Simulation summary

| Compound | Case | Theory | Remark | Si-B Wiberg bond order (bond to the leaving group) | Intrinsic atomic orbital charge on the central Si [e] | Intrinsic atomic orbital charge on the leaving B [e] |
|---|---|---|---|---|---|---|
| the second transition state in the aqueous cleavage of the Si-B bond of SiF3-BH3⁻ (a cluster model of boron-doped silicon) by F⁻ | 3 further explicit waters, etchant at 1 mol/L, associative path; at this point: H transfer | ωB97M-V/SMD//B3LYP-D4 | continuum solvation is poor at so high a charge | 0.68 | 1.78 | -0.74 |